Calculations on chalcopyrite magnesium silicon arsenide ((001) plane strained biaxially by +3%) with SevenNet-l3i5+D3(BJ) (machine-learned potential) (remark: without LO-TO splitting) yield a highest Γ-point phonon frequency of 376 cm-1.
Calculations on ordered Al₁.₅Ga₀.₅Se₃ (Cm) with DFT (PBEsol) yield a hole effective mass (harmonic mean over directions) of 0.471 m_e, a G_Hill of 15.02 GPa, an E_VRH of 37.68 GPa, a maximum phonon frequency at Γ (simulation cell) of 440.8 cm-1, an energy of mixing ΔE_mix (reference states: Ga₂Se₃ and Al₂Se₃, both in space group I41md) of 1.367 meV/atom and a Poisson's ratio (Voigt–Reuss–Hill average) of 0.255.
Calculations on Cu₃Sn₄ (C2/m) (shear strain of +2.25% between the [100] and [010] directions) with HSE12 yield a N(E) within ~0.2 eV of EF of 0.296 states/eV per atom, a strain energy per atom of 0.846 meV/atom and a shear stress of 0.635 GPa.
With PBE0, we obtain for YCrF6 (R-3) a volume per atom of 17 A^3/atom.
Calculations on CaGa2SiN4 (I-42m) with PET-MAD-S 1.6 (machine-learned potential) (remark: without LO-TO splitting) yield a highest Γ-point phonon frequency of 818 cm-1.
Calculations on InAl₃N₂As₂ (P3m1) (at a pressure of 5 GPa) with rev-vdW-DF2 yield a volume per atom of 17 A^3/atom.
With DFT (r2SCAN), we obtain for Zn₂PAt (I-42d) an electron effective mass of 0.12 m_e.
Calculations on CsKBi₂O₄ (C2) with SevenNet-0 (machine-learned potential) yield an enthalpy of formation of -1.4 eV atom⁻¹.
With DFT (r2SCAN), we obtain for Hf3LiAl2 (P4/mmm) a lowest zone-center optical phonon frequency (negative if imaginary) of 52.01 cm-1.
With r2SCAN+D3(BJ)-ATM, we obtain for H₂InCl₅ (P1) an enthalpy of formation of -0.9 eV atom⁻¹.
Calculations on Sr₄MgCdP₂As₂ (Pm) with r2SCANh yield a calculated electronic band gap of 1.8 eV.
With DFT (PBEsol), we obtain for ZrPd₂Zn₃ (P4mm) an enthalpy of formation of -0.4 eV atom⁻¹.